Task: estimate the r2SCAN result for a (112̄0)-oriented CoCuSn₂ surface (space group P6̄m2, No. 187) (8.0 Å thin film).
Answer: total magnetic moment per atom 0.37 Bohr magnetons per atom

Q: What does SOGGA give for a (100)-oriented tetragonal Heusler FeRh₂Sn surface (4.1 Å thin film)?
A: The mean density of states in a window of roughly ±0.2 eV centred on EF is 1.095 states/eV per atom, the spin polarisation in the vicinity of the Fermi level is -46.31 % and the maximum site-projected spin moment is 3.161 Bohr magnetons.

Task: estimate the rVV10 result for a nanosheet of ordered SnS₁.₂Se₀.₈ (space group C2/m, No. 12) (thickness 1 layer).
Answer: E_form -0.32 eV atom⁻¹

Q: What does r2SCAN give for a neutral B interstitial in ZrCoCu2 (space group I4/mmm) (36-atom cell)?
A: The largest atomic shift in the host crystal is 0.628 angstrom.